Cs₃AuSn₄ (Pmmn, orthorhombic) by DFT (r2SCAN) -> formation energy from the elements -0.43 eV per atom
InClF2 (P42/mnm) by r2SCAN+rVV10 -> formation energy from the elements -2.37 eV per atom